Within DFT-HSE06, monoclinic Na2CO3 is found to have a calculated smallest direct gap of 5.967 eV.